Simulation summary

tetragonal InP in P42/mnm, #136, (001) surface plane, slab thickness = 6.2 Å | WC | ionization energy: 5.03 eV; vs expt.: InP (phase not stated): ionisation energy = 5.69 eV (photothreshold)
tetragonal Ba2YO3F in P4/nmm, #129, (100) surface plane, slab thickness = 10.8 Å | TM | ionization energy: 3.51 eV